DFT results

hexagonal La₂AuZnSi₂ in #187 / TM / density of states within about 0.4 eV of the Fermi energy: 0.672 states/eV per atom
calcite-type FeBO₃, neutral antisite B on the Fe sublattice, 40-atom supercell / r2SCAN50 / computed largest energy gap near the Fermi level: 8.195 eV / computed E_LUMO − E_HOMO: 8.195 eV / total spin moment ms of the cell: 5 μB / highest spin magnetic moment among all atomic sites: 4.453 μB
orthorhombic MgPb₂S₃ in #71, (001) surface, 12.2 Å thick film / PBEsol / surface formation energy: 0.40 J m-2
trigonal AgMnSe₂ in #164, (112̄0) surface, 3.8 Å thick film / r2SCAN+rVV10 (remark: doubtful) / density of states within about 0.2 eV of the Fermi energy: 0.647 states/eV per atom